{"formula": "beta-N₄Si₃", "case": "nearest-neighbor B_Si–V_N pair, charge -1, spin 1/2, on the N site with 3 Si at a mean 1.73 Å, about Cs symmetry, nucleus: N with 3 Si at 1.73 to 1.74 Å, 4.3 Å from the atom with the most spin, mean of 2 alike", "xc": "HSE06", "remark": "this charge is never the stable one", "spin-up minus spin-down p occupation in the atom's PAW sphere [electrons]": 0.002}
{"formula": "reaction GeCl₃I(g) + e⁻ → GeCl₃(g) + I⁻(g)", "xc": "ωB97M-V//ωB97X-D3(BJ)", "remark": "not checked against measurements", "0 K thermochemical threshold energy [eV]": -0.50}
{"formula": "AlN (wurtzite), Sc content 16.7% of cation sites", "case": "(0001) thin film under -2% biaxial strain, one quasirandom Al₄₀Sc₈N₄₈ supercell", "xc": "r²SCAN+rVV10", "ECN of Al": 4.0, "average bond distance of Al to its bonded neighbors [Å]": 1.882, "ECN of Sc": 4.0, "average bond distance of Sc to its bonded neighbors [Å]": 2.044, "ECN of N": 3.9, "average bond distance of N to its bonded neighbors [Å]": 1.898}
{"formula": "gas-phase reaction Al(CH3CH(CH2)CH3)Cl2 → AlCl2 + CH3CH(CH2)CH3", "xc": "CCSD(T)//PBE0-D3(BJ)", "remark": "not checked against measurements", "enthalpy change for the reaction at 298 K [kJ/mol]": 334.4}
{"formula": "hydroxylated α-cristobalite SiO₂(101) (single silanols, 4.9 OH/nm²)", "case": "band of the skeletal bend at Zr bonded to three Cl and two O (mixed with the torsion of OH bonded to Si; Hf-O stretch of OH bonded to Hf and Zr; one mode per cell) at the reacting site after the step Hf-O-H* + ZrCl4 → Hf-O-ZrCl3* + HCl (earlier: HfCl4 binds at O-H and loses Cl as HCl, then H2O replaces the grafted group's Cl with OH, releasing HCl (three times)), cell area 1.6 nm²", "xc": "rev-vdW-DF2", "remark": "not checked against measurements; the product may have lower forms", "out-of-plane IR intensity per cell [km/mol]": 1.6}
{"formula": "gaseous SnH3(CF3)", "case": "name: trihydrido(trifluoromethyl)tin", "xc": "ωB97M-V without VV10//ωB97X-D3(BJ)", "μ [D]": 2.55}
{"formula": "a 3-atom Cu cluster on a free monolayer of MoS2, with one top S in 16 missing", "case": "unreacted with the surface", "xc": "r²SCAN+rVV10", "remark": "this method missed its lab check", "energy of the heaped or upright form less the flat-lying form [eV]": 0.24}
{"formula": "Si (Fd-3m) with Ge on 0.781% of the Si sites (3.9×10²⁰ cm⁻³)", "case": "periodic array of neutral dopants, at the undoped r2SCAN lattice, no spin-orbit coupling", "xc": "TASK on r²SCAN geometries", "remark": "the same calculation in HSE06 missed its lab check", "computed bandgap shift upon doping, measured between the host-like band edges [eV]": -0.003}
{"formula": "CoSi2", "sg": "Fm-3m", "case": "Ru on Si's site", "xc": "r2SCAN", "remark": "not checked against measurements", "ΔEf relative to the most stable Ru site (Co-rich limit set by E_f = 0 for a native defect) [eV]": 0.87, "ΔEf relative to the most stable Ru site (Si-rich limit set by E_f = 0 for a native defect) [eV]": 1.78, "formation energy relative to the most stable Ru site, at the midpoint of the chemical potential range [eV]": 1.10}
{"formula": "Pca2₁ Hf₀.₅Zr₀.₅O₂ with Ga on 12.5% and Ta on 12.5% of the cation sites", "case": "no applied stress, one SQS realization with cell contents Hf₁₂Zr₁₂Ga₄Ta₄O₆₄", "xc": "PBEsol", "mean static dielectric constant at fixed strain": 26.9, "low-frequency dielectric constant along [100], the long axis, at constant strain": 21.2, "εb at fixed strain (static)": 30.0, "εc at fixed strain (static, polar axis)": 29.4}
{"formula": "anatase TiO2 with 2 Ga for Ti and 1 O vacancy in 12 formula units", "case": "lowest arrangement found, stress-free, space group C2/m, the ideal anatase cell's axes a ≤ b, single domain at 0 K and fixed strain", "xc": "PBEsol", "remark": "the same calculation in r2SCAN+rVV10 missed its lab check", "dielectric constant along b between fields of ±1 MV/cm": 44.3, "electric-field-induced polarisation in the b direction under 1 MV/cm [μC/cm2]": 3.83, "energy storage density at 1 MV/cm along b [J/cm³]": 1.91}
{"formula": "organosilica glass (SiCOH) with Si:CH3 = 3:2 (model composition Si₂₇C₁₈O₄₅H₅₄)", "case": "one NH3 molecule, at the bottleneck of one simulation cell, centered 1.74 Å from the nearest atom of the unperturbed glass, shortest guest–host contact H···H 2.08 Å", "xc": "rev-vdW-DF2 on r²SCAN+rVV10 geometries", "remark": "not checked against measurements; the glass is a bond-switching model; a lower path may be missing; the top is approximate, as no saddle converged", "permeation energy barrier ΔE_perm (top of the easiest pathway through the glass, with the free gas as zero) [eV]": 0.19, "overall diffusion barrier along the optimal minimum-energy path (MEP) through the glass, referenced to the lowest-energy site [eV]": 0.66}
{"formula": "Br-covered Ru(0001) at a coverage of 4.0 Br atoms/nm², starting from the clean surface", "case": "0.76 nm² surface cell", "xc": "r²SCAN+rVV10", "remark": "this method missed its lab check on level shifts", "φ [eV]": 4.69, "Φ(modified) − Φ(unmodified) [eV]": -0.39}
{"formula": "lone iridium (Ir) atom on free-standing pristine monolayer 1H-WSe₂, lattice stretched 6% in both in-plane directions", "case": "in its adsorbed configuration", "xc": "r²SCAN+rVV10", "atoms-in-molecules (AIM) charge on Ir [e]": -0.37, "Hirshfeld moment on Ir [Bohr magnetons]": 0.23, "total magnetisation [Bohr magnetons]": 1, "minimum Ir–W distance [Å]": 2.26, "minimum Ir–Se distance [Å]": 2.40}
{"formula": "gas-phase dissociative ionization e⁻ + Mg(NH2)(NEtMe) → Mg(NEtMe)⁺ (rearranged) + NH2 + 2 e⁻", "xc": "ωB97M-V//ωB97X-D3(BJ)", "remark": "not checked against measurements", "0 K thermochemical threshold energy [eV]": 10.22}
{"formula": "amorphous indium-zinc oxide (1:5 In:Zn)", "case": "O atom (of a hydroxyl; neighbours Zn at 2.00 Å (which has 5 O), Zn at 2.00 Å (4 O), Zn at 2.02 Å (4 O); H at 1.022 Å; 1.02 Å from the defect) at interstitial H (charge +1; as a hydroxyl; nearest metals Zn at 2.4 Å, Zn at 2.4 Å, Zn at 2.4 Å, Zn at 2.5 Å and Zn at 2.5 Å)", "xc": "LAK on r²SCAN geometries", "remark": "such values missed their lab check; a learned potential made the glass", "C_Q(¹⁷O) [MHz]": -3.61, "asymmetry ηQ of the quadrupole coupling tensor": 0.45}